{"compound": "(110)-oriented YSc2In2N5 surface", "space_group": "I4/mmm, tetragonal", "system": "film thickness 7.0 Å", "method": "HSE06", "calculated direct gap E_g,dir [eV]": 1.278}
{"compound": "(11-20)-oriented CaSnTeO6 surface", "space_group": "P312, trigonal", "system": "film thickness 10.6 Å", "method": "HISS", "calculated direct gap E_g,dir [eV]": 4.131}
{"compound": "FeSeS", "space_group": "P2_1/c, monoclinic", "method": "PBEsol+U", "calculated direct gap E_g,dir [eV]": 1.716}
{"compound": "(111)-oriented Cs2PoAt6 surface", "space_group": "Fm-3m, cubic", "system": "film thickness 20.7 Å", "method": "HSE06", "calculated direct gap E_g,dir [eV]": 1.768}
{"compound": "ZrS2", "space_group": "R-3m, rhombohedral", "system": "sheet, 2 ML", "method": "r2SCAN+D3(BJ)", "calculated direct gap E_g,dir [eV]": 2.002}
{"compound": "Al3PAs2", "space_group": "Imm2, orthorhombic", "method": "PBE0@PBE", "calculated direct gap E_g,dir [eV]": 2.915}
{"compound": "LaSeO3F", "space_group": "P-1", "method": "LDA", "calculated direct gap E_g,dir [eV]": 4.312}
{"compound": "MgCdZn2Te4", "space_group": "P3m1, trigonal", "method": "HSE06", "calculated direct gap E_g,dir [eV]": 2.002, "hole effective mass (harmonic mean over directions) [m_e]": 0.321}
{"compound": "(010)-oriented Rb2TiBr4I2 surface", "space_group": "C2/m, monoclinic", "system": "film thickness 7.5 Å", "method": "HSE06", "calculated direct gap E_g,dir [eV]": 2.505}
{"compound": "CdHgSe2", "space_group": "Cm", "system": "(010) surface, 10.8 Å film", "method": "HISS", "calculated direct gap E_g,dir [eV]": 1.773}
{"compound": "(100)-oriented ordered Ga0.2Al0.8N surface", "space_group": "I-4, tetragonal", "system": "film thickness 3.5 Å", "method": "HSEsol", "calculated direct gap E_g,dir [eV]": 1.814}
{"compound": "(100)-oriented CaAl2Se4 surface", "space_group": "I422, tetragonal", "system": "film thickness 14.9 Å", "method": "mTASK", "calculated direct gap E_g,dir [eV]": 4.851}
{"compound": "BeCdSe2", "space_group": "Pna21", "system": "(100) surface, 16.8 Å film", "method": "r2SCAN", "calculated direct gap E_g,dir [eV]": 2.430}
{"compound": "Ga3AlP3Sb", "space_group": "R3m", "system": "(11-20) surface, 6.0 Å film", "method": "HSE06", "calculated direct gap E_g,dir [eV]": 0.817}
{"compound": "(010)-oriented TlGeI3 surface", "space_group": "Pnma, orthorhombic", "system": "film thickness 4.3 Å", "method": "HSE06", "calculated direct gap E_g,dir [eV]": 3.424}
{"compound": "YbBr2", "space_group": "Pnnm", "method": "HSE06", "remark": "doubtful: two programs disagree under PBEsol; 4f levels left out", "calculated direct gap E_g,dir [eV]": 5.764}